[DFT (r2SCAN)] Ge3Rh4Sr2Zn [P-4m2, No. 115]: partial DOS of Sr 4d states at E_F per eV and Sr atom = 0.32, partial DOS of Rh 4d states at E_F per eV and Rh atom = 0.40, partial DOS of Zn 3d states at E_F per eV and Zn atom = 0.011, partial DOS of Ge 4s states at E_F per eV and Ge atom = 0.046, partial DOS of Ge 4p states at E_F per eV and Ge atom = 0.37
[DFT (r2SCAN)] AlMn3Ti4 [P4/mmm, No. 123]: partial DOS of Ti 3d states at E_F per eV and Ti atom = 0.48, partial DOS of Mn 3d states at E_F per eV and Mn atom = 0.51, partial DOS of Al 3p states at E_F per eV and Al atom = 0.15
[DFT (r2SCAN)] Ga5Ti4V [P4/mmm, No. 123]: partial DOS of Ti 3d states at E_F per eV and Ti atom = 0.93, partial DOS of V 3d states at E_F per eV and V atom = 0.68, partial DOS of Ga 4s states at E_F per eV and Ga atom = 0.010, partial DOS of Ga 4p states at E_F per eV and Ga atom = 0.12
[DFT (r2SCAN)] In3MnRh4 [P4/mmm, No. 123]: partial DOS of Mn 3d states at E_F per eV and Mn atom = 0.13, partial DOS of Rh 4d states at E_F per eV and Rh atom = 0.22, partial DOS of In 5s states at E_F per eV and In atom = 0.013, partial DOS of In 5p states at E_F per eV and In atom = 0.11
[r2SCAN+rVV10] Se4TaTi [P2/m, No. 10]: partial DOS of Ti 3d states at E_F per eV and Ti atom = 0.86, partial DOS of Ta 5d states at E_F per eV and Ta atom = 0.82, partial DOS of Se 4p states at E_F per eV and Se atom = 0.12
[DFT (r2SCAN)] AuLa2Pt4Si3 [P-4m2, No. 115]: partial DOS of La 5d states at E_F per eV and La atom = 0.52, partial DOS of La 4f states at E_F per eV and La atom = 0.063, partial DOS of Pt 5d states at E_F per eV and Pt atom = 0.28, partial DOS of Au 5d states at E_F per eV and Au atom = 0.12, partial DOS of Si 3p states at E_F per eV and Si atom = 0.40
[DFT (r2SCAN)] AsEuHO4 [P2/c, No. 13]: partial DOS of Eu 5d states at E_F per eV and Eu atom = 0.004, partial DOS of Eu 4f states at E_F per eV and Eu atom = 0.92, partial DOS of H 1s states at E_F per eV and H atom = 0.00, partial DOS of As 4s states at E_F per eV and As atom = 0.001, partial DOS of As 4p states at E_F per eV and As atom = 0.001, partial DOS of O 2p states at E_F per eV and O atom = 0.001
[DFT (r2SCAN)] Nb2RuPt6 [C2/m]: partial DOS of Nb 4d states at E_F per eV and Nb atom = 0.50, partial DOS of Ru 4d states at E_F per eV and Ru atom = 0.89, partial DOS of Pt 5d states at E_F per eV and Pt atom = 0.42
[DFT (r2SCAN)] Si5Y3 [Fdd2, No. 43]: partial DOS of Y 4d states at E_F per eV and Y atom = 0.61, partial DOS of Si 3p states at E_F per eV and Si atom = 0.19
[r2SCAN+rVV10] C [Fmmm, No. 69]: partial DOS of C 2p states at E_F per eV and C atom = 0.008
[DFT (r2SCAN)] BCu2Pd3 [Cmmm, No. 65]: partial DOS of Pd 4d states at E_F per eV and Pd atom = 0.21, partial DOS of Cu 3d states at E_F per eV and Cu atom = 0.13, partial DOS of B 2p states at E_F per eV and B atom = 0.34
[DFT (r2SCAN)] Ti2PtAuAl2 [P-6m2]: partial DOS of Ti 3d states at E_F per eV and Ti atom = 0.83, partial DOS of Pt 5d states at E_F per eV and Pt atom = 0.20, partial DOS of Au 5d states at E_F per eV and Au atom = 0.093, partial DOS of Al 3p states at E_F per eV and Al atom = 0.21